- C12H8ClN3OS (P-1): r2SCAN+rVV10 electron mass 19° off the [011] direction 4.4 m_0, electron mass 19° off the [101] direction 8.0 m_0, conduction-band effective mass 18° off the bc-plane normal 16 m_0
- C₆H₅CuN₄O₂S (P2₁/c): r2SCAN+rVV10 electron effective mass along a direction 15° from [100] 2.4 m_0, electron effective mass at 15° from the normal to the ab plane 7.5 m_0, electron effective mass along b 21 m_0
- DyNiSO₇H₃ (Pnma): r2SCAN+U electron effective mass along a 44 m_0
- Ag₂DyTbO₄ (P3̄m1): DFT-r2SCAN effective mass of conduction electrons within the a–b plane 0.87 m_0, electron effective mass along the c axis 0.37 m_0
- lithium tetrahydroberyllate (Li₂BeH₄) (I4̄2m): DFT-r2SCAN effective mass of conduction electrons within the a–b plane 0.55 m_0, electron effective mass along the c axis 0.47 m_0
- FeAgNaCl₄ (I2₁2₁2₁): r2SCAN+U electron effective mass along b 21 m_0
- SmPrK₂S₄ (P2/m): r2SCAN+rVV10 electron effective mass along a direction 6° from [100] 0.53 m_0, electron effective mass along b 0.54 m_0, electron effective mass at 6° from the normal to the ab plane 0.77 m_0
- SnPb₃Br₈ (R3̄m): r2SCAN+rVV10 effective mass of conduction electrons within the a–b plane 0.35 m_0, electron effective mass along the c axis 3.3 m_0
- CaRuP₂O₈ (C2/m): DFT-r2SCAN electron effective mass along a 7.0 m_0, electron effective mass along b 15 m_0
- ZrNb₃P₆O₂₄ (R3): DFT-r2SCAN effective mass of conduction electrons within the a–b plane 4.3 m_0, electron effective mass along the c axis 5.5 m_0
- Ba3V(BO3)3 (R-3): r2SCAN+U electron effective mass along the c axis 3.2 m_0
- gamma-GeTe (Pnma): r2SCAN+rVV10 electron effective mass along a 0.10 m_0, electron effective mass along the c axis 0.18 m_0, electron effective mass along b 0.20 m_0
- LaPbCsO₃ (P2₁/m): r2SCAN+rVV10 electron effective mass along b 0.40 m_0, electron effective mass at 13° from the normal to the ab plane 0.71 m_0, electron effective mass along a direction 13° from [100] 1.8 m_0
- BiCaO₂At (I4mm): DFT-r2SCAN effective mass of conduction electrons within the a–b plane 0.25 m_0, electron effective mass along the c axis 0.88 m_0
- LaSiF₇ (P2₁/m): DFT-r2SCAN electron effective mass along b 19 m_0
- Np₃Li₂KS₈ (R3m): r2SCAN+rVV10 effective mass of conduction electrons within the a–b plane 2.7 m_0, electron effective mass along the c axis 8.2 m_0
- GaLiF₄ (Cmmm): DFT-r2SCAN electron effective mass along the c axis 0.55 m_0, electron effective mass along a 0.64 m_0, electron effective mass along b 0.79 m_0
- C₁₂H₁₄N₂ (P2₁): r2SCAN+rVV10 electron effective mass along b 1.1 m_0, electron effective mass along a 7.2 m_0
- Mg2CdAs2 (P3m1): DFT-r2SCAN effective mass of conduction electrons within the a–b plane 0.22 m_0, electron effective mass along the c axis 0.20 m_0
- Tm₂TbTl₃Se₆ (C2/m): r2SCAN+rVV10 electron effective mass along a direction 6° from [100] 0.79 m_0, electron effective mass along b 0.80 m_0, electron effective mass at 6° from the normal to the ab plane 0.82 m_0
- KNaSe5 (Cm): r2SCAN+rVV10 electron mass 24° off the [101] direction 0.15 m_0, electron effective mass along b 1.1 m_0, electron mass 15° off the [101̄] direction 1.4 m_0
- TiTlKF₆ (P312): DFT-r2SCAN effective mass of conduction electrons within the a–b plane 48 m_0, electron effective mass along the c axis 12 m_0
- C₁₄H₁₆N₂OS (P2₁): r2SCAN+rVV10 electron effective mass along b 8.2 m_0
- CeLaK₂Te₄ (P2/m): r2SCAN+rVV10 electron effective mass along b 12 m_0, electron effective mass along a 29 m_0
- Nb₃SeI₆Br (P3m1): r2SCAN+rVV10 effective mass of conduction electrons within the a–b plane 2.2 m_0, electron effective mass along the c axis 0.76 m_0
- Hf₂ON₂ (P1): DFT-r2SCAN conduction-band effective mass 12° off the bc-plane normal 0.59 m_0, electron mass 12° off the [011̄] direction 0.66 m_0, me* along [011] 0.83 m_0
- NaKCsAs (P3̄m1): r2SCAN+rVV10 effective mass of conduction electrons within the a–b plane 0.17 m_0, electron effective mass along the c axis 0.24 m_0
- CaCm₂H₈ (Immm): DFT-r2SCAN electron effective mass along a 0.82 m_0, electron effective mass along the c axis 0.88 m_0, electron effective mass along b 1.4 m_0
- SnCdCl₄ (P2/m): r2SCAN+rVV10 electron effective mass along b 0.50 m_0, conduction-band effective mass at 2° from the c axis 0.51 m_0, conduction-band effective mass 2° off the bc-plane normal 3.2 m_0
- P₅N₆H₅Cl₈O₂ (P1̄): r2SCAN+rVV10 electron mass 7° off the [110] direction 2.4 m_0, electron mass 10° off the [11̄0] direction 11 m_0
- WCs₂Br₄Cl₂ (C2/m): r2SCAN+U+rVV10 electron effective mass along the c axis 2.3 m_0, electron effective mass along a 6.6 m_0, electron effective mass along b 19 m_0
- Rb3CeY2Te6 (C2/m): r2SCAN+rVV10 electron effective mass along a 7.5 m_0, electron effective mass along b 7.8 m_0, effective electron mass along c* 30 m_0